Q: What does r2SCAN+rVV10 give for Mg$_3$Sc$_6$Hf$_2$Te$_{16}$ (P$\bar{3}$m1)?
A: The shear modulus is 21 GPa and the Young's modulus is 53 GPa.

Task: estimate the r²SCAN result for Fe4Pd5B (P1).
Answer: energy of formation -0.04 eV/atom

Q: What does r²SCAN give for Pt$_2$Ti$_{13}$N$_{12}$ (R$\bar{3}$m)?
A: The energy of formation is -1.81 eV/atom.

Task: estimate the r²SCAN result for Mg$_5$Zn$_{11}$O(OH)$_{15}$F$_{15}$ (P1).
Answer: volume 9.1 Å³/atom

Q: What does r²SCAN give for Ba$_3$Si$_6$O$_{12}$N$_2$ (R$\bar{3}$)?
A: The shear modulus is 43 GPa and the Young's modulus is 109 GPa.

Task: estimate the r2SCAN+U, scaled to measurement result for Mg$_2$Al$_2$Te$_2$Se$_3$ (P$\bar{3}$m1).
Answer: energy of Mn²⁺'s emission from r2SCAN+U 1.82 eV

Task: estimate the HSEsol result for Mg$_8$Cd$_7$PbSn$_{16}$P$_{32}$ (P$\bar{4}$).
Answer: volume 24.9 Å³/atom

Task: estimate the r²SCAN result for Ti$_2$Nb$_3$S$_2$ (I4/mmm).
Answer: density 6.03 g/cm³, energy above competing phases 66 meV/atom, cohesive energy 5.82 eV/atom and states at Fermi level 0.62 per eV per atom

Task: estimate the r²SCAN result for In$_2$O$_3$ (R$\bar{3}$).
Answer: energy of formation -1.81 eV/atom
When In2O3 (cubic, Ia-3) is measured, the formation enthalpy is -925.79 kJ/mol (298.15 K).

Task: estimate the r²SCAN result for monoclinic SrBiO$_3$.
Answer: energy of formation -2.00 eV/atom

Task: estimate the r²SCAN result for Ba$_2$S (P$\bar{3}$m1).
Answer: density 3.66 g/cm³, energy above competing phases 84 meV/atom, cohesive energy 3.88 eV/atom and states at Fermi level 0.87 per eV per atom

Task: estimate the r²SCAN result for GaAlN2 (Cmmm).
Answer: volume 11.4 Å³/atom